* MgPd2Ga in P4/mmm, neutral vacancy on the gallium sublattice (V_Ga), cell size N_atoms = 32: DFT (r2SCAN) electronic DOS in a window of about ±0.4 eV centered on the Fermi energy 0.368 states/eV per atom
* TiSn3S4Te4 in C2: DFT (PBEsol) electronic DOS in a window of about ±0.4 eV centered on the Fermi energy 0.399 states/eV per atom
* WTi2O6 in C222: optB88-vdW electronic DOS in a window of about ±0.4 eV centered on the Fermi energy 0.494 states/eV per atom, spin polarisation of the electronic states near the Fermi level 5.35 %, highest spin magnetic moment among all atomic sites 0.528 Bohr magnetons
* CsSnSb in C2/m, neutral Sb vacancy, 36-atom cell: r2SCAN+SOC electronic DOS in a window of about ±0.4 eV centered on the Fermi energy 0.186 states/eV per atom
* Sc4Co3Ga in P4/mmm, neutral antisite cobalt on the gallium sublattice (Co_Ga), cell size N_atoms = 32: BEEF-vdW electronic DOS in a window of about ±0.4 eV centered on the Fermi energy 0.538 states/eV per atom, spin polarisation of the electronic states near the Fermi level 13.81 %, M_tot per cell 3.712 Bohr magnetons, highest spin magnetic moment among all atomic sites 0.921 Bohr magnetons
* Sn4SiGe3 in Pmm2: rev-vdW-DF2 electronic DOS in a window of about ±0.4 eV centered on the Fermi energy 0.146 states/eV per atom
* LaRu2Ga2 in I4/mmm: hybrid DFT (HSE06) electronic DOS in a window of about ±0.4 eV centered on the Fermi energy 0.346 states/eV per atom
* YPd5Ga in P4/mmm, cadmium incorporated on the gallium sublattice (Cd_Ga), sublattice concentration 1/4: HISS electronic DOS in a window of about ±0.4 eV centered on the Fermi energy 0.242 states/eV per atom
* ZrTa4C3 in P63/mmc: DFT (PBEsol) electronic DOS in a window of about ±0.4 eV centered on the Fermi energy 0.496 states/eV per atom
* AgIn2 in Fm-3m, neutral O interstitial, 24-atom cell: r2SCAN+rVV10 electronic DOS in a window of about ±0.4 eV centered on the Fermi energy 0.322 states/eV per atom
* Ta3Mo3S5NSe6, nanosheet, middle impurity pair: DFT (PBEsol) (remark: doubtful: the cells may differ in a second way, such as a distortion that only some of them made, so their differences needn't come from the stated change) electronic DOS in a window of about ±0.4 eV centered on the Fermi energy 0.505 states/eV per atom
* MoNiB2 in Pnma, neutral Ni vacancy, 32-atom cell: DFT (PBEsol) electronic DOS in a window of about ±0.4 eV centered on the Fermi energy 0.301 states/eV per atom
* Au7In6Sb2 in P-3m1, neutral O interstitial, 45-atom cell: DFT (r2SCAN) electronic DOS in a window of about ±0.4 eV centered on the Fermi energy 0.340 states/eV per atom
* Sr3TaTi2O9 in P-3m1, neutral antisite tantalum on the titanium sublattice (Ta_Ti), cell size N_atoms = 45: r2SCAN+SOC electronic DOS in a window of about ±0.4 eV centered on the Fermi energy 0.208 states/eV per atom
* tetragonal iron disilicide, sodium incorporated on the iron sublattice (Na_Fe), x_Na = 5.56%: DFT (PBEsol) electronic DOS in a window of about ±0.4 eV centered on the Fermi energy 0.416 states/eV per atom
* V3RhAu in I4mm, cobalt incorporated on the rhodium sublattice (Co_Rh), sublattice concentration 1/5: hybrid DFT (HSE06) electronic DOS in a window of about ±0.4 eV centered on the Fermi energy 0.521 states/eV per atom
* Pd5HgSe in P4/mmm, I substituting for Se, 1 in 4: HSEsol electronic DOS in a window of about ±0.4 eV centered on the Fermi energy 0.250 states/eV per atom
* TaS2 (tantalum(IV) sulfide) in R-3m, ruthenium incorporated on the tantalum sublattice (Ru_Ta), x_Ru = 12.5%: TM electronic DOS in a window of about ±0.4 eV centered on the Fermi energy 0.357 states/eV per atom
* Zr5Sb3 in P63/mcm, neutral antisite antimony on the zirconium sublattice (Sb_Zr) (5-fold site), cell size N_atoms = 48: hybrid DFT (HSE06) electronic DOS in a window of about ±0.4 eV centered on the Fermi energy 0.545 states/eV per atom
* La6GeBi2Te3 in C2/m, neutral bismuth self-interstitial (Bi_i), cell size N_atoms = 36: hybrid DFT (HSE06) electronic DOS in a window of about ±0.4 eV centered on the Fermi energy 0.309 states/eV per atom
* pyrite-type palladium diselenide: hybrid DFT (HSE06) electronic DOS in a window of about ±0.4 eV centered on the Fermi energy 0.448 states/eV per atom
* ScMnCo2C in P4/mmm: DFT (PBEsol) electronic DOS in a window of about ±0.4 eV centered on the Fermi energy 0.776 states/eV per atom, spin polarisation of the electronic states near the Fermi level -44.98 %, highest spin magnetic moment among all atomic sites 1.204 Bohr magnetons, MAE (positive for easy axis) -0.072 meV per atom, uniaxial magnetocrystalline anisotropy constant Ku (positive for easy axis) -1.051 MJ/m³, orbital magnetic moment of the most magnetic element 0.038 Bohr magnetons
* Rh5NiS8 in I-4m2, neutral vacancy on the rhodium sublattice (V_Rh) (4-fold site), cell size N_atoms = 28: DFT (r2SCAN) electronic DOS in a window of about ±0.4 eV centered on the Fermi energy 0.644 states/eV per atom
* Mg4PbP2As2 in P4/mmm: AM05 electronic DOS in a window of about ±0.4 eV centered on the Fermi energy 0.497 states/eV per atom
* Zr3ZnIn2 in P4/mmm, neutral H interstitial, 24-atom cell: hybrid DFT (HSE06) electronic DOS in a window of about ±0.4 eV centered on the Fermi energy 0.527 states/eV per atom
* Mn2Fe2Co in I4/mmm, neutral boron in an interstitial position (B_i), cell size N_atoms = 25: DFT (PBEsol) electronic DOS in a window of about ±0.4 eV centered on the Fermi energy 1.200 states/eV per atom, spin polarisation of the electronic states near the Fermi level 9.63 %, M_tot per cell 40.03 Bohr magnetons, highest spin magnetic moment among all atomic sites 2.532 Bohr magnetons
* Mg2Rh5NiB2 in P4/mbm, neutral antisite magnesium on the nickel sublattice (Mg_Ni), cell size N_atoms = 40: DFT (LDA) electronic DOS in a window of about ±0.4 eV centered on the Fermi energy 0.618 states/eV per atom, spin polarisation of the electronic states near the Fermi level -13.29 %, M_tot per cell 2.06 Bohr magnetons, highest spin magnetic moment among all atomic sites 0.606 Bohr magnetons
* Y2LuAu5 in Amm2: optB88-vdW (remark: doubtful) electronic DOS in a window of about ±0.4 eV centered on the Fermi energy 0.532 states/eV per atom
* Sc4Pt3Ga in R-3m: MGGAC electronic DOS in a window of about ±0.4 eV centered on the Fermi energy 0.564 states/eV per atom
* TiIrGe in Pnma, neutral Ge vacancy, 24-atom cell: hybrid DFT (HSE06) electronic DOS in a window of about ±0.4 eV centered on the Fermi energy 0.363 states/eV per atom
* CaPdZn11 in P-1: r2SCAN+D3(BJ)-ATM+SOC electronic DOS in a window of about ±0.4 eV centered on the Fermi energy 0.310 states/eV per atom
* SrNiAl2 in Cmcm, Si substituting for Al, 1 in 16: DFT (PBEsol) electronic DOS in a window of about ±0.4 eV centered on the Fermi energy 0.509 states/eV per atom